Calculated properties

Crystal  Symmetry  System  Method  Remark  Relaxed ΔW_sep per Ti atom (bulk-to-surface E_seg, negative if embrittling) [eV]  Relative change in relaxed work of separation with respect to the pure crystal [%]
Cu  Fm-3m  cleavage through a sheet of Ti on Cu sites in the (100) plane, 3.92 Ti per nm² or 1 per 4 primitive cells of the plane, neutral cell, cut between atomic planes 1.79 Å apart  r²SCAN  this method missed its lab check  0.06  1.1